Relaxed structures from a DFT study of SiH3(NiPr2) adsorbed on fluorinated rutile SnO2(110), with 4.7 terminal F and 4.7 bridging F per nm²

They can include metastable forms and reference structures, such as a clean host or a free molecule. Learned potentials proposed many of the starting structures, and made any amorphous part.

A slab (C6F24H17NO84SiSn48), relaxed in r2SCAN+rVV10 with the first 78 atoms held:
181
Lattice="11.7086 0 0 4.0184 10.9974 0 0 0 35" pbc="T T F"
F 2.622 1.834 5.001
F 5.241 3.667 5.001
F 7.865 5.499 5.001
F 10.487 7.33 5.001
F 13.108 9.16 5.001
F 4.019 10.996 5
F 7.162 0.92 5.77
F 9.783 2.751 5.77
F 12.404 4.586 5.769
F 3.317 6.419 5.77
F 5.939 8.251 5.77
F 8.559 10.085 5.769
Sn 11.705 0.003 6.897
Sn 2.618 1.837 6.897
Sn 5.239 3.67 6.898
Sn 7.86 5.502 6.898
Sn 10.481 7.336 6.897
Sn 13.102 9.168 6.897
O 9.626 0.186 7.003
O 4.697 1.655 7.011
O 12.247 2.019 7.004
O 7.318 3.487 7.01
O 3.159 3.853 7.006
O 9.939 5.321 7.011
O 5.781 5.686 7.006
O 12.559 7.154 7.012
O 8.402 7.519 7.005
O 3.473 8.987 7.01
O 11.023 9.352 7.005
O 6.094 10.82 7.011
Sn 5.851 0.004 7.1
Sn 8.472 1.837 7.101
Sn 11.093 3.67 7.098
Sn 13.714 5.503 7.1
Sn 4.627 7.336 7.1
Sn 7.248 9.169 7.099
O 7.161 0.921 8.353
O 9.782 2.755 8.352
O 12.402 4.587 8.352
O 3.316 6.42 8.352
O 5.937 8.254 8.352
O 8.558 10.087 8.352
O 11.704 0.006 8.982
O 2.617 1.838 8.983
O 5.239 3.671 8.984
O 7.86 5.503 8.984
O 10.481 7.336 8.983
O 13.102 9.17 8.983
Sn 1.308 0.92 10.277
Sn 3.929 2.753 10.277
Sn 6.55 4.586 10.278
Sn 9.171 6.419 10.278
Sn 11.792 8.252 10.277
Sn 14.413 10.085 10.277
O 9.217 0.771 10.363
Sn 7.162 0.921 10.416
O 5.106 1.071 10.364
O 11.839 2.604 10.364
Sn 9.783 2.753 10.415
O 7.727 2.903 10.363
O 2.751 4.437 10.364
Sn 12.404 4.586 10.414
O 10.348 4.736 10.364
O 5.373 6.27 10.362
Sn 3.317 6.42 10.415
O 12.969 6.569 10.362
O 7.994 8.103 10.363
Sn 5.938 8.252 10.415
O 3.882 8.402 10.363
O 10.614 9.936 10.362
Sn 8.559 10.085 10.415
O 6.503 10.235 10.362
O 11.706 0.004 11.594
O 2.618 1.837 11.595
O 5.239 3.671 11.595
O 7.86 5.504 11.595
O 10.482 7.336 11.595
O 13.102 9.169 11.594
O 9.792 2.758 12.447
O 7.144 0.908 12.454
O 12.423 4.6 12.466
O 3.315 6.423 12.477
O 5.935 8.257 12.476
O 8.546 10.081 12.474
Sn 11.706 0.005 13.624
Sn 2.621 1.839 13.632
Sn 5.238 3.672 13.633
Sn 7.86 5.505 13.632
Sn 10.479 7.336 13.635
Sn 13.099 9.166 13.627
O 9.646 0.156 13.714
O 4.676 1.687 13.731
Sn 8.464 1.832 13.707
O 12.273 1.99 13.724
O 7.297 3.517 13.716
Sn 11.112 3.682 13.737
O 3.184 3.821 13.737
O 9.918 5.351 13.725
O 5.806 5.651 13.743
O 12.533 7.185 13.742
O 8.425 7.485 13.738
O 3.446 9.024 13.749
O 11.042 9.318 13.726
O 6.071 10.856 13.749
Sn 2.011 5.508 13.802
Sn 4.627 7.337 13.789
Sn 7.245 9.168 13.799
Sn 9.855 10.992 13.771
O 9.781 2.745 15.026
O 7.174 0.926 15.072
O 12.389 4.57 15.122
O 3.317 6.419 15.121
O 5.94 8.251 15.117
O 8.573 10.092 15.133
O 11.681 0.042 15.727
O 2.625 1.854 15.739
O 5.255 3.65 15.739
O 7.88 5.48 15.737
O 10.47 7.335 15.743
O 13.068 9.193 15.726
Sn 14.418 10.064 16.939
Sn 1.315 0.919 16.954
Sn 3.931 2.767 16.993
Sn 9.778 2.758 17.017
Sn 6.538 4.607 16.974
Sn 9.159 6.425 16.992
Sn 11.787 8.245 16.979
Sn 7.16 0.932 17.103
O 5.388 6.248 17.136
O 12.934 6.589 17.133
O 3.862 8.437 17.106
O 6.482 10.274 17.126
O 9.239 0.75 17.185
O 5.121 1.121 17.207
O 11.814 2.553 17.205
O 7.725 2.932 17.163
O 2.766 4.407 17.157
Sn 12.403 4.586 17.204
O 10.295 4.731 17.207
Sn 3.311 6.425 17.2
O 8.014 8.079 17.151
Sn 5.936 8.257 17.195
O 10.666 9.94 17.219
Sn 8.557 10.087 17.214
F 11.682 0.026 18.35
F 2.603 1.836 18.345
F 10.481 7.33 18.347
F 13.129 9.14 18.327
F 5.259 3.676 18.351
F 7.851 5.491 18.352
F 12.332 4.509 19.136
F 3.283 6.461 19.119
F 5.898 8.312 19.115
F 8.582 10.135 19.136
F 7.465 1.181 19.254
F 9.537 2.441 19.277
H 13.171 10.794 19.928
H 11.337 0.985 20.243
Si 8.964 1.208 20.247
H 1.515 2.224 20.573
H 14.876 9.431 20.557
H 4.8 10.09 20.715
H 10.998 3.263 20.789
N 10.763 1.205 21.061
C 3.888 9.847 21.263
H 8.243 1.737 21.404
C 1.121 2.525 21.545
C 11.31 2.541 21.544
H 1.484 3.537 21.728
C 11.022 0.046 22.02
H 4.137 9.055 21.97
H 13.036 10.212 22.225
H 1.533 1.869 22.315
H 11.794 0.404 22.704
C 13.809 10.68 22.837
C 10.727 2.941 22.886
H 9.637 2.959 22.876
H 11.073 3.947 23.123
H 9.36 0.541 23.352
H 14.102 9.949 23.591
H 11.06 2.281 23.69

A slab (C6F24H17NO84SiSn48), relaxed in r2SCAN+rVV10 with the first 78 atoms held:
181
Lattice="11.7086 0 0 4.0184 10.9974 0 0 0 35" pbc="T T F"
F 2.622 1.834 5.001
F 5.241 3.667 5.001
F 7.865 5.499 5.001
F 10.487 7.33 5.001
F 13.108 9.16 5.001
F 4.019 10.996 5
F 7.162 0.92 5.77
F 9.783 2.751 5.77
F 12.404 4.586 5.769
F 3.317 6.419 5.77
F 5.939 8.251 5.77
F 8.559 10.085 5.769
Sn 11.705 0.003 6.897
Sn 2.618 1.837 6.897
Sn 5.239 3.67 6.898
Sn 7.86 5.502 6.898
Sn 10.481 7.336 6.897
Sn 13.102 9.168 6.897
O 9.626 0.186 7.003
O 4.697 1.655 7.011
O 12.247 2.019 7.004
O 7.318 3.487 7.01
O 3.159 3.853 7.006
O 9.939 5.321 7.011
O 5.781 5.686 7.006
O 12.559 7.154 7.012
O 8.402 7.519 7.005
O 3.473 8.987 7.01
O 11.023 9.352 7.005
O 6.094 10.82 7.011
Sn 5.851 0.004 7.1
Sn 8.472 1.837 7.101
Sn 11.093 3.67 7.098
Sn 13.714 5.503 7.1
Sn 4.627 7.336 7.1
Sn 7.248 9.169 7.099
O 7.161 0.921 8.353
O 9.782 2.755 8.352
O 12.402 4.587 8.352
O 3.316 6.42 8.352
O 5.937 8.254 8.352
O 8.558 10.087 8.352
O 11.704 0.006 8.982
O 2.617 1.838 8.983
O 5.239 3.671 8.984
O 7.86 5.503 8.984
O 10.481 7.336 8.983
O 13.102 9.17 8.983
Sn 1.308 0.92 10.277
Sn 3.929 2.753 10.277
Sn 6.55 4.586 10.278
Sn 9.171 6.419 10.278
Sn 11.792 8.252 10.277
Sn 14.413 10.085 10.277
O 9.217 0.771 10.363
Sn 7.162 0.921 10.416
O 5.106 1.071 10.364
O 11.839 2.604 10.364
Sn 9.783 2.753 10.415
O 7.727 2.903 10.363
O 2.751 4.437 10.364
Sn 12.404 4.586 10.414
O 10.348 4.736 10.364
O 5.373 6.27 10.362
Sn 3.317 6.42 10.415
O 12.969 6.569 10.362
O 7.994 8.103 10.363
Sn 5.938 8.252 10.415
O 3.882 8.402 10.363
O 10.614 9.936 10.362
Sn 8.559 10.085 10.415
O 6.503 10.235 10.362
O 11.706 0.004 11.594
O 2.618 1.837 11.595
O 5.239 3.671 11.595
O 7.86 5.504 11.595
O 10.482 7.336 11.595
O 13.102 9.169 11.594
O 7.156 0.917 12.465
O 9.783 2.752 12.459
O 12.41 4.591 12.464
O 3.315 6.422 12.467
O 5.935 8.255 12.466
O 8.558 10.088 12.467
Sn 11.705 0.005 13.621
Sn 2.62 1.839 13.626
Sn 5.239 3.672 13.631
Sn 7.859 5.503 13.629
Sn 10.479 7.335 13.629
Sn 13.1 9.168 13.625
O 9.648 0.153 13.71
O 4.675 1.689 13.72
O 12.271 1.988 13.711
O 7.295 3.52 13.711
O 3.184 3.821 13.715
O 9.916 5.352 13.711
O 5.805 5.653 13.716
O 12.535 7.186 13.718
O 8.425 7.484 13.715
O 3.447 9.021 13.72
O 11.044 9.317 13.714
O 6.071 10.855 13.721
Sn 5.849 0.003 13.783
Sn 8.467 1.834 13.759
Sn 11.098 3.673 13.758
Sn 13.716 5.505 13.782
Sn 4.626 7.336 13.777
Sn 7.248 9.169 13.775
O 7.171 0.923 15.098
O 9.781 2.755 15.066
O 12.399 4.579 15.096
O 3.318 6.416 15.097
O 5.939 8.252 15.089
O 8.559 10.084 15.095
O 11.696 0.017 15.704
O 2.616 1.855 15.713
O 5.246 3.669 15.72
O 7.864 5.495 15.718
O 10.477 7.326 15.717
O 13.086 9.177 15.71
Sn 1.311 0.921 16.931
Sn 14.411 10.078 16.93
Sn 3.932 2.757 16.961
Sn 6.548 4.593 16.963
Sn 9.163 6.423 16.961
Sn 11.785 8.248 16.956
O 9.261 0.757 17.13
O 5.087 1.106 17.104
O 11.838 2.561 17.114
Sn 9.775 2.764 17.108
O 7.72 2.94 17.124
O 2.773 4.405 17.114
O 10.314 4.755 17.12
O 5.395 6.243 17.111
O 12.941 6.599 17.1
O 8.011 8.072 17.103
O 3.856 8.434 17.079
O 10.637 9.904 17.104
O 6.482 10.272 17.085
Sn 7.162 0.918 17.172
Sn 12.405 4.588 17.167
Sn 3.315 6.422 17.173
Sn 5.935 8.256 17.16
Sn 8.559 10.086 17.168
F 2.606 1.833 18.309
F 5.246 3.669 18.315
F 7.86 5.502 18.317
F 10.478 7.329 18.311
F 13.1 9.18 18.299
F 4.045 10.947 18.291
F 7.205 0.93 19.09
F 9.763 2.791 19.136
F 12.374 4.549 19.086
F 3.301 6.466 19.09
F 5.92 8.305 19.081
F 8.546 10.102 19.085
H 11.905 2.042 19.736
H 9.736 0.613 20.042
H 6.166 10.682 20.174
H 4.237 9.046 20.45
H 14.218 9.463 20.4
Si 10.69 1.649 20.455
C 15.048 9.192 21.049
C 6.366 10.841 21.232
H 3.368 0.214 21.323
H 1.545 1.827 21.346
H 10.257 2.56 21.536
H 3.097 8.241 21.525
N 11.715 0.496 21.586
H 6.302 9.874 21.733
C 1.39 0.869 21.85
C 15.244 10.245 22.151
H 13.155 10.843 22.239
H 4.291 9.871 22.846
C 13.943 10.502 22.912
C 1.637 1.067 23.347
H 13.615 9.566 23.366
H 2.644 1.466 23.474
H 10.062 0.247 23.699
H 0.93 1.78 23.773
H 1.576 0.13 23.9

A slab (C6F24H17NO84SiSn48), relaxed in r2SCAN+rVV10 with the first 78 atoms held:
181
Lattice="11.7086 0 0 4.0184 10.9974 0 0 0 35" pbc="T T F"
F 2.622 1.834 5.001
F 5.241 3.667 5.001
F 7.865 5.499 5.001
F 10.487 7.33 5.001
F 13.108 9.16 5.001
F 4.019 10.996 5
F 7.162 0.92 5.77
F 9.783 2.751 5.77
F 12.404 4.586 5.769
F 3.317 6.419 5.77
F 5.939 8.251 5.77
F 8.559 10.085 5.769
Sn 11.705 0.003 6.897
Sn 2.618 1.837 6.897
Sn 5.239 3.67 6.898
Sn 7.86 5.502 6.898
Sn 10.481 7.336 6.897
Sn 13.102 9.168 6.897
O 9.626 0.186 7.003
O 4.697 1.655 7.011
O 12.247 2.019 7.004
O 7.318 3.487 7.01
O 3.159 3.853 7.006
O 9.939 5.321 7.011
O 5.781 5.686 7.006
O 12.559 7.154 7.012
O 8.402 7.519 7.005
O 3.473 8.987 7.01
O 11.023 9.352 7.005
O 6.094 10.82 7.011
Sn 5.851 0.004 7.1
Sn 8.472 1.837 7.101
Sn 11.093 3.67 7.098
Sn 13.714 5.503 7.1
Sn 4.627 7.336 7.1
Sn 7.248 9.169 7.099
O 7.161 0.921 8.353
O 9.782 2.755 8.352
O 12.402 4.587 8.352
O 3.316 6.42 8.352
O 5.937 8.254 8.352
O 8.558 10.087 8.352
O 11.704 0.006 8.982
O 2.617 1.838 8.983
O 5.239 3.671 8.984
O 7.86 5.503 8.984
O 10.481 7.336 8.983
O 13.102 9.17 8.983
Sn 1.308 0.92 10.277
Sn 3.929 2.753 10.277
Sn 6.55 4.586 10.278
Sn 9.171 6.419 10.278
Sn 11.792 8.252 10.277
Sn 14.413 10.085 10.277
O 9.217 0.771 10.363
Sn 7.162 0.921 10.416
O 5.106 1.071 10.364
O 11.839 2.604 10.364
Sn 9.783 2.753 10.415
O 7.727 2.903 10.363
O 2.751 4.437 10.364
Sn 12.404 4.586 10.414
O 10.348 4.736 10.364
O 5.373 6.27 10.362
Sn 3.317 6.42 10.415
O 12.969 6.569 10.362
O 7.994 8.103 10.363
Sn 5.938 8.252 10.415
O 3.882 8.402 10.363
O 10.614 9.936 10.362
Sn 8.559 10.085 10.415
O 6.503 10.235 10.362
O 11.706 0.004 11.594
O 2.618 1.837 11.595
O 5.239 3.671 11.595
O 7.86 5.504 11.595
O 10.482 7.336 11.595
O 13.102 9.169 11.594
O 7.161 0.922 12.464
O 9.784 2.752 12.463
O 12.405 4.584 12.463
O 3.317 6.419 12.463
O 5.937 8.254 12.463
O 8.557 10.088 12.463
Sn 11.703 0.002 13.623
Sn 2.619 1.837 13.621
Sn 5.242 3.672 13.624
Sn 7.863 5.504 13.629
Sn 10.482 7.336 13.63
Sn 13.101 9.167 13.629
O 9.648 0.152 13.704
O 4.676 1.69 13.707
O 12.271 1.984 13.708
O 7.298 3.522 13.706
O 3.186 3.819 13.707
O 9.918 5.354 13.706
O 5.807 5.654 13.705
O 12.537 7.186 13.706
O 8.427 7.486 13.706
O 3.448 9.018 13.705
O 11.046 9.317 13.706
O 6.069 10.852 13.708
Sn 5.851 0.005 13.775
Sn 8.473 1.837 13.776
Sn 11.094 3.669 13.775
Sn 13.715 5.502 13.774
Sn 4.628 7.336 13.775
Sn 7.248 9.169 13.775
O 7.163 0.919 15.087
O 9.782 2.755 15.087
O 12.404 4.588 15.085
O 3.317 6.419 15.085
O 5.94 8.25 15.086
O 8.56 10.084 15.086
O 2.621 1.837 15.694
O 5.252 3.678 15.7
O 7.867 5.509 15.711
O 10.481 7.336 15.713
O 13.095 9.165 15.71
O 15.713 10.994 15.699
Sn 1.303 0.917 16.917
Sn 3.936 2.759 16.921
Sn 6.558 4.59 16.949
Sn 14.408 10.079 16.948
Sn 9.174 6.421 16.959
Sn 11.79 8.25 16.958
O 9.24 0.735 17.083
O 5.084 1.109 17.077
O 11.865 2.567 17.07
O 7.709 2.937 17.091
O 2.779 4.402 17.075
O 10.329 4.767 17.099
O 5.4 6.239 17.089
O 12.945 6.597 17.097
O 8.018 8.076 17.105
O 3.856 8.431 17.083
O 10.63 9.902 17.102
O 6.476 10.27 17.068
Sn 7.164 0.92 17.161
Sn 9.786 2.751 17.164
Sn 12.406 4.583 17.16
Sn 3.318 6.418 17.161
Sn 5.937 8.254 17.161
Sn 8.555 10.091 17.163
F 0.005 -0.001 18.29
F 2.617 1.839 18.271
F 5.241 3.67 18.29
F 7.862 5.503 18.304
F 10.482 7.335 18.308
F 13.102 9.167 18.302
F 7.153 0.927 19.075
F 9.82 2.72 19.078
F 12.446 4.527 19.077
F 3.329 6.393 19.076
F 5.92 8.289 19.076
F 8.493 10.17 19.08
H 2.931 3.49 20.081
H 4.694 1.456 20.201
H 11.851 1.051 20.439
H 2.627 1.209 20.353
H 4.224 4.52 20.702
H 12.404 2.678 20.849
H 5.648 10.033 20.835
H 5.866 2.585 20.867
C 3.406 3.86 20.989
C 5.047 1.916 21.125
C 0.691 1.639 21.176
C 2.113 1.077 21.302
H 2.664 4.446 21.532
C 6.137 10.583 21.64
H 7.158 10.208 21.718
H 5.438 1.12 21.759
C 3.956 2.712 21.843
H 11.86 1.563 22.123
N 2.867 1.841 22.292
H 5.6 10.38 22.569
H 4.393 3.147 22.751
Si 2.525 1.842 24.016
H 1.301 1.069 24.296
H 2.375 3.257 24.432
H 3.695 1.256 24.715
